DFT results

## amorphous In-Ga-Zn-O (In:Ga:Zn = 2:1:1), In atom (with a share of the trapped electrons; neighbours O at 2.13, 2.16, 2.24 and 2.28 Å; nearest metal Zn at 2.85 Å; 1.81 Å from the defect) at an O vacancy (charge 0; the missing O was bonded to 3 In and 1 Zn; nearest metals In at 1.8 Å, Zn at 2.1 Å, In at 2.3 Å, In at 2.3 Å and Ga at 3.3 Å)
HSE06 ΔSCF on r2SCAN geometries results
remark: not checked against measurements; a learned potential made the glass
In 3d chemical shift in binding energy, referenced to the average of all In sites in the defect-free film: -0.36 eV

## amorphous In-Zn oxide (In:Zn = 1:5), In atom (neighbours O at 1.98, 2.05, 2.13 and 2.14 Å; nearest metal Zn at 3.18 Å), defect-free, quenched sample 5
r2SCAN ΔSCF results
remark: not checked against measurements; a learned potential made the glass
In 3d chemical shift in binding energy, referenced to the average of all In sites in the defect-free film: 0.21 eV

## all-amorphous Al2O3-on-InGaZnO4 stack, In atom (bonded to 5 O at 2.08 to 2.44 Å; 2.4 Å from the defect's centre; 6.0 Å into the amorphous InGaZnO4 from the other interface) at an O vacancy with added F (charge +1; 6.0 Å into the amorphous InGaZnO4 from the interface) in a stack
r2SCAN ΔSCF on HSE06 geometries results
remark: atoms' shifts narrowly missed their lab check; one small model of the interface; includes a wider rearrangement of the stack
indium 3d binding energy minus its average over the interior of the amorphous InGaZnO4 lacking the defect: 0.30 eV

## amorphous In-Ga-Zn-O (In:Ga:Zn = 5:1:6), In atom (with a share of the trapped electrons; neighbours O at 2.18, 2.18, 2.20, 2.20 and 2.47 Å; nearest metal In at 2.89 Å; 1.91 Å from the defect) at an O vacancy (charge 0; the missing O was bonded to 2 In and 2 Zn; nearest metals In at 1.6 Å, In at 1.9 Å, Zn at 2.3 Å, Zn at 2.7 Å and Zn at 2.9 Å)
LAK ΔSCF on r2SCAN geometries results
remark: not checked against measurements; a learned potential made the glass
In 3d chemical shift in binding energy, referenced to the average of all In sites in the defect-free film: -0.15 eV

## amorphous In-Ga oxide (In:Ga = 1:2), In atom (neighbours O at 2.11, 2.19, 2.19, 2.24, 2.24, 2.38 and 2.51 Å; nearest metal Ga at 3.19 Å; 3.24 Å from the defect) at interstitial H (charge +1; as a hydroxyl; nearest metals Ga at 2.3 Å, Ga at 2.4 Å, In at 2.5 Å, Ga at 3.0 Å and In at 3.0 Å)
HSE06 ΔSCF on r2SCAN geometries results
remark: not checked against measurements; a learned potential made the glass; without the cell's charged background, about 0.2 eV higher per unit of positive charge
In 3d chemical shift in binding energy, referenced to the average of all In sites in the defect-free film: 0.42 eV

## amorphous In-Ga-Zn-O (In:Ga:Zn = 10:1:1), In atom (with a share of the trapped electrons; neighbours O at 2.00, 2.17, 2.30 and 2.65 Å; nearest metal In at 2.88 Å; 4.3 Å from the defect) at interstitial H (charge -1; as a hydroxyl; nearest metals In at 2.7 Å, In at 2.8 Å, In at 2.8 Å, In at 3.0 Å and In at 3.0 Å)
LAK ΔSCF on r2SCAN geometries results
remark: not checked against measurements; a learned potential made the glass; metals trap two of the electrons, and in HSE06 such forms are almost never as stable as charge +1; includes a lasting rearrangement of the glass; without the cell's charged background, about 0.2 eV higher per unit of positive charge
In 3d chemical shift in binding energy, referenced to the average of all In sites in the defect-free film: -0.07 eV

## a-In-Zn-O (cation ratio In:Zn = 1:1), In atom (neighbours O at 2.08, 2.11, 2.27, 2.28, 2.28 and 2.39 Å; nearest metal Zn at 3.12 Å; 3.11 Å from the defect) at interstitial H (charge +1; as a hydroxyl; nearest metals Zn at 2.5 Å, In at 2.6 Å, In at 2.6 Å, In at 2.7 Å and In at 3.1 Å)
HSE06 ΔSCF on r2SCAN geometries results
remark: not checked against measurements; a learned potential made the glass; includes a lasting rearrangement of the glass; without the cell's charged background, about 0.2 eV higher per unit of positive charge
In 3d chemical shift in binding energy, referenced to the average of all In sites in the defect-free film: 0.31 eV

## amorphous In-Ga-Zn oxide (In:Ga:Zn = 2:1:2), In atom (with a share of the trapped electrons; neighbours O at 2.19, 2.20, 2.40 and 2.43 Å; nearest metal Zn at 2.85 Å; 1.94 Å from the defect) at an O vacancy (charge 0; the missing O was bonded to 1 In and 3 Zn; nearest metals Zn at 1.5 Å, In at 1.9 Å, Zn at 2.3 Å, Zn at 2.5 Å and Zn at 3.7 Å)
LAK ΔSCF on r2SCAN geometries results
remark: not checked against measurements; a learned potential made the glass
In 3d chemical shift in binding energy, referenced to the average of all In sites in the defect-free film: -0.10 eV

## amorphous In-Zn oxide (In:Zn = 1:3), In atom (neighbours O at 2.09, 2.12, 2.22 and 2.31 Å; H at 1.75 Å; nearest metal In at 3.13 Å; 1.75 Å from the defect) at an O vacancy holding two H (charge +2; as one H on metal and a hydroxyl; the missing O was bonded to 3 In and 1 Zn; nearest metals Zn at 1.7 Å, In at 2.0 Å, In at 2.6 Å, In at 3.0 Å and In at 3.6 Å)
LAK ΔSCF on r2SCAN geometries results
remark: not checked against measurements; a learned potential made the glass; without the cell's charged background, about 0.2 eV higher per unit of positive charge
In 3d chemical shift in binding energy, referenced to the average of all In sites in the defect-free film: -0.01 eV

## all-amorphous HfO2-on-InGa3Zn2O8 stack, In atom (bonded to 7 O at 2.14 to 2.50 Å; 3.0 Å from the defect's centre; 1.7 Å into the amorphous InGa3Zn2O8 from the interface) at a Ga vacancy with added 3 H (charge 0; 2.5 Å into the amorphous InGa3Zn2O8 from the interface) in a stack
PBEsol ΔSCF on HSE06 geometries results
remark: atoms' shifts narrowly missed their lab check; one small model of the interface
indium 3d binding energy minus its average over the interior of the amorphous InGa3Zn2O8 lacking the defect: 0.08 eV
In 3d core-level shift in the initial-state approximation, relative to the average for atoms inside the amorphous InGa3Zn2O8 in the absence of the defect: 0.13 eV
core-hole screening part of the indium 3d XPS peak shift from the mean position inside the defect-free amorphous InGa3Zn2O8 layer: -0.05 eV

## amorphous In-Ga-Zn-O (In:Ga:Zn = 3:2:1), nearest metal to an H on metal at interstitial H (charge -1)
LAK ΔSCF on r2SCAN geometries results
remark: not checked against measurements; a learned potential made the glass; without the cell's charged background, about 0.2 eV higher per unit of positive charge; some sites aren't minima in HSE06; some sites include a lasting rearrangement of the glass; most sites probably have a lower form
mean shift in In 3d core-electron binding energy (ΔCEBE) across 16 sites where the atom is indium, measured from that element's average in the defect-free film: -0.10 eV
In 3d binding energy minus its mean value in the defect-free film (minimum over 16 In sites): -0.84 eV
Eb(In 3d, highest of 16 In sites) − Eb(In 3d, defect-free film mean): 0.35 eV
chemical shift of the In 3d binding energy with respect to its average in the defect-free film, averaged over the 5 In atoms bound to 4 O and 1 H: -0.17 eV
chemical shift of the In 3d binding energy with respect to its average in the defect-free film, averaged over the 10 In atoms bound to 5 O and 1 H: -0.04 eV

## amorphous In-Ga-Zn-O (In:Ga:Zn = 3:1:1), In atom (with a share of the trapped electrons; neighbours O at 2.13, 2.19, 2.19 and 2.22 Å; nearest metal In at 3.01 Å; 1.68 Å from the defect) at an O vacancy (charge 0; the missing O was bonded to 3 In; nearest metals In at 1.7 Å, In at 1.9 Å, In at 2.0 Å, In at 3.6 Å and Zn at 3.7 Å)
LAK ΔSCF on r2SCAN geometries results
remark: not checked against measurements; a learned potential made the glass
In 3d chemical shift in binding energy, referenced to the average of all In sites in the defect-free film: -0.09 eV

## wurtzite zinc oxide (P6_3mc), (In_Zn + Na_Zn) complex, charge 0, atom: In with 4 O at 2.02 to 2.09 Å, part of the defect
HSE06 ΔSCF on r2SCAN geometries results
remark: such values missed their lab check, which had only other elements
In 3d core-level binding energy shift relative to substitutional In on the Zn site in charge state +1: -0.52 eV

## amorphous In2O3, metal with a share of the trapped electrons at interstitial H (charge -1; with two electrons trapped on metals)
LAK ΔSCF on r2SCAN geometries results
remark: not checked against measurements; a learned potential made the glass; without the cell's charged background, about 0.2 eV higher per unit of positive charge; most sites may ionize in a larger cell; some sites aren't minima in HSE06; most sites include a lasting rearrangement of the glass; most sites are probably less stable than at charge +1
mean shift in In 3d core-electron binding energy (ΔCEBE) across 63 sites where the atom is indium, measured from that element's average in the defect-free film: -0.32 eV
In 3d binding energy minus its mean value in the defect-free film (minimum over 63 In sites): -0.84 eV
Eb(In 3d, highest of 63 In sites) − Eb(In 3d, defect-free film mean): 0.16 eV
In 3d BE shift vs. the defect-free film's In mean (average of the 10 sites with 3 O as bonded neighbors): -0.19 eV
In 3d BE shift vs. the defect-free film's In mean (average of the 41 sites with 4 O as bonded neighbors): -0.34 eV
In 3d BE shift vs. the defect-free film's In mean (average of the 12 sites with 5 O as bonded neighbors): -0.36 eV

## amorphous In-Zn oxide (In:Zn = 2:1), In atom (neighbours O at 2.09, 2.10, 2.11, 2.17 and 2.48 Å; H at 1.87 Å; nearest metal Zn at 3.21 Å; 1.87 Å from the defect) at an O vacancy holding two H (charge 0; as two H on metals; the missing O was bonded to 3 In and 1 Zn; nearest metals In at 2.0 Å, In at 2.1 Å, In at 2.4 Å, Zn at 2.7 Å and In at 3.3 Å)
LAK ΔSCF on r2SCAN geometries results
remark: not checked against measurements; a learned potential made the glass
In 3d chemical shift in binding energy, referenced to the average of all In sites in the defect-free film: -0.59 eV

## monoclinic hafnium oxide, (In_Hf + Ti_Hf) complex, charge -1, atom: In with 7 O at 2.11 to 2.40 Å, part of the defect
HSE06 ΔSCF on r2SCAN geometries results
remark: such values missed their lab check, which had only other elements
In 3d core-level binding energy shift relative to substitutional In on the Hf site in charge state -1: 0.14 eV

## a-In-Ga-O (cation ratio In:Ga = 3:1), In atom (neighbours O at 2.11, 2.14, 2.20, 2.21 and 2.39 Å; H at 1.85 Å; nearest metal Ga at 3.23 Å; 1.85 Å from the defect) at an O vacancy holding two H (charge 0; as two H on metals; the missing O was bonded to 3 In and 1 Ga; nearest metals Ga at 2.1 Å, In at 2.2 Å, In at 2.2 Å, In at 2.3 Å and In at 3.6 Å)
r2SCAN ΔSCF results
remark: not checked against measurements; a learned potential made the glass
In 3d chemical shift in binding energy, referenced to the average of all In sites in the defect-free film: -0.35 eV

## amorphous-phase InGaZnO4, In atom (with a share of the trapped electrons; neighbours O at 2.15, 2.19, 2.22 and 2.33 Å; nearest metal Ga at 2.68 Å; 4.92 Å from the defect) at an O vacancy holding one H (charge -1; as H on metal; the missing O was bonded to 1 In, 2 Ga and 1 Zn; nearest metals Zn at 1.9 Å, Ga at 1.9 Å, In at 2.5 Å, Ga at 2.9 Å and Ga at 3.1 Å)
HSE06 ΔSCF on r2SCAN geometries results
remark: not checked against measurements; a learned potential made the glass; it may ionize in a larger cell; metals trap two of the electrons, and in HSE06 such forms are almost never as stable as charge +1; includes a lasting rearrangement of the glass; without the cell's charged background, about 0.2 eV higher per unit of positive charge
In 3d chemical shift in binding energy, referenced to the average of all In sites in the defect-free film: -0.54 eV

## a-In-Zn-O (cation ratio In:Zn = 1:2), In atom (neighbours O at 2.04, 2.09, 2.09, 2.21 and 2.26 Å; nearest metal Zn at 2.94 Å; 2.78 Å from the defect) at interstitial H (charge +1; as a hydroxyl; nearest metals Zn at 2.3 Å, Zn at 2.4 Å, Zn at 2.5 Å, In at 2.6 Å and Zn at 2.7 Å)
LAK ΔSCF on r2SCAN geometries results
remark: not checked against measurements; a learned potential made the glass; includes a lasting rearrangement of the glass; without the cell's charged background, about 0.2 eV higher per unit of positive charge
In 3d chemical shift in binding energy, referenced to the average of all In sites in the defect-free film: 0.12 eV

## amorphous In-Ga-Zn-O (In:Ga:Zn = 3:1:2), In atom (neighbours O at 2.11, 2.13, 2.16, 2.22, 2.33 and 2.39 Å; nearest metal Ga at 2.90 Å; 3.64 Å from the defect) at an O vacancy (charge +2; the missing O was bonded to 1 In, 2 Ga and 1 Zn; nearest metals Zn at 2.2 Å, Ga at 2.3 Å, Ga at 2.4 Å, In at 2.5 Å and Zn at 3.4 Å)
HSE06 ΔSCF on r2SCAN geometries results
remark: not checked against measurements; a learned potential made the glass; without the cell's charged background, about 0.2 eV higher per unit of positive charge
In 3d chemical shift in binding energy, referenced to the average of all In sites in the defect-free film: 0.15 eV

## amorphous In-Ga-Zn oxide (In:Ga:Zn = 4:2:3), In atom (neighbours O at 2.10, 2.13, 2.15, 2.15 and 2.20 Å; nearest metal Zn at 3.24 Å; 2.14 Å from the defect) at an O vacancy (charge +2; the missing O was bonded to 2 In, 1 Ga and 1 Zn; nearest metals In at 2.1 Å, Zn at 2.3 Å, Ga at 2.5 Å, In at 2.7 Å and In at 3.4 Å)
LAK ΔSCF on r2SCAN geometries results
remark: not checked against measurements; a learned potential made the glass; without the cell's charged background, about 0.2 eV higher per unit of positive charge
In 3d chemical shift in binding energy, referenced to the average of all In sites in the defect-free film: 0.46 eV

## amorphous In-Ga oxide (In:Ga = 1:1), In atom (with a share of the trapped electrons; neighbours O at 2.11, 2.16, 2.19 and 2.44 Å; nearest metal Ga at 2.57 Å; 1.87 Å from the defect) at an O vacancy with one H 2.4 Å away (charge -1; as H on metal; the missing O was bonded to 1 In and 2 Ga; the metals nearest to the vacant site are Ga at 1.3 Å, In at 1.9 Å, Ga at 2.2 Å, Ga at 3.6 Å and In at 3.6 Å)
LAK ΔSCF on r2SCAN geometries results
remark: not checked against measurements; a learned potential made the glass; metals trap two of the electrons, and in HSE06 such forms are almost never as stable as charge +1; without the cell's charged background, about 0.2 eV higher per unit of positive charge
In 3d chemical shift in binding energy, referenced to the average of all In sites in the defect-free film: -0.50 eV